Task: estimate the r2SCAN+rVV10 result for a single Mo adatom on Ru(0001) with W in a quarter of its top layer (remark: not checked against measurements; the added element's arrangement is assumed).
Answer: lowest hopping diffusion barrier 0.922 eV

Task: estimate the RPBE//rev-vdW-DF2 result for the reaction MoH2(Cp)* → MoH2* + (Cp)* on Si-terminated Mo3Si(110).
Answer: ETS − EIS, with the adsorbed reactant as initial state 2.47 eV

Q: What does ωB97M-V without VV10//ωB97X-D3(BJ) give for gaseous CoCp2 (name: bis(cyclopentadienyl)cobalt) (remark: a ground state's spin is unsure)?
A: The dipole moment μ is 0.00 D.

Task: estimate the PBEsol + Boltzmann transport with a constant relaxation time result for IrCuB [Fdd2] (r2SCAN structure, axes c < a < b) (remark: the same calculation in r2SCAN missed its lab check on Hall coefficients for a constant mean free path).
Answer: initial slope dρ_H/dB of the ordinary Hall resistivity for B ∥ a at 295 K (negative if electron-like) 1.90 ×10⁻¹⁰ m³/C, ordinary RH at 295 K (H ∥ b, low-field limit, negative if electron-like) -3.83 ×10⁻¹⁰ m³/C, ordinary part of the weak-field Hall coefficient at 295 K for H//c (RH < 0 if electron-like) 3.93 ×10⁻¹⁰ m³/C and ordinary ⟨RH⟩ (295 K, B → 0, orientation average) 0.666 ×10⁻¹⁰ m³/C

Task: estimate the r2SCAN+rVV10 result for MeNH2 adsorbed on Si(100)-(2×1), with one Cl on each dimer atom (non-dissociative adsorption, θ = 0.85 nm⁻²).
Answer: surface deformation energy 1.57 eV, ΔE_def of the adsorbate 0.05 eV, interaction energy (E_int) of the distorted fragments, adsorbate and surface -2.02 eV and nonlocal dispersion component of E_ads -0.29 eV

Q: What does r2SCAN+rVV10 with HSE06 band edges give for interstitial Ti in In3AlAs4 [P-43m] (an ordered alloy, in the growth that favours it most, with chemical potentials relative to the elements of -1.46 eV for Ti) (remark: a lower state may be missing; an unsure finite-size correction; not checked against measurements)?
A: The formation energy at the VBM for charge state +4 is 0.68 eV.

Task: estimate the r2SCAN+rVV10 result for the reaction tBuCOOH → O2CtBu* + H* (by O-H scission, opening one of the surface's Si-O bonds; tBuCOOH = pivalic acid) on amorphous SiO2 film surface with an areal OH density of 4.1/nm² (supercell area of 1.45 nm²) (remark: one patch of a glass that a learned potential made; the slab has a lower form).
Answer: dTS(H–O) of the bond formed in the reaction 0.98 Å, dTS(O–Si) of the bond formed in the reaction 1.65 Å, dTS(O–H) of the bond cleaved in the reaction 2.22 Å, dTS(O–Si) of the bond cleaved in the reaction 2.15 Å and lower bound on ν_imag of the transition state 50 1/cm

Q: What does B2GP-PLYP-D3(BJ)//ωB97X-D3(BJ) give for Cl⁻ formation from gaseous AsOCl2 by electron-induced ion-pair dissociation, leaving AsOCl⁺ (remark: not checked against measurements)?
A: The thermochemical threshold at 0 K is 8.40 eV.

Q: What does transition-state theory on r2SCAN-D4//PBE0-D3(BJ) with Lindemann falloff give for the gas-phase reaction Mo((CH3)3CN)2(N(CH3)2)2 → Mo((CH3)3CN)2(CH3NCH2) + HN(CH3)2 (remark: the same calculation in ωB97M-V missed its lab check on main-group rates; the saddle lies below the separated products)?
A: The log10 of the rate coefficient in s⁻¹ at 300 °C with N2 as bath gas at 100 Pa is -2.1.

Task: estimate the HISS result for oxygen vacancy near the a-Al2O3/a-In3GaZn2O8 interface (layer: amorphous In3GaZn2O8, distance from interface 1: 2.6 Å, bonded atoms: 3 In + 1 Zn, Fermi level: VBM of a-In3GaZn2O8, reference: O2 molecules) (remark: one site in one model; the defect moves or rebonds away from this site; a lower structure may be missing; not checked against measurements).
Answer: E^f (q = +2) -1.81 eV

Task: estimate the DD-r2SCAN result for Se on O's site in InGaZnO4 [P2/m] (with its cations ordered, on the O site with 1 Ga + 3 In neighbours at a mean 2.15 Å, net spin 1 μB at charge +1 and 0 μB at charge 0, in a metastable form at charge +1) (remark: one charge is never the lowest (negative U)).
Answer: donor level (+/0) above Ev 1.31 eV and donor level (+/0) below Ec 2.77 eV

Q: What does scalar-relativistic LDA give for a pair of neutral K and In atoms in vacuum (lowest-energy state found, zero impact parameter, as a function of c.m. collision energy) (remark: not checked against measurements)?
A: The distance of closest approach at 1000 eV is 0.593 Å and the distance of closest approach at 3000 eV is 0.4021 Å.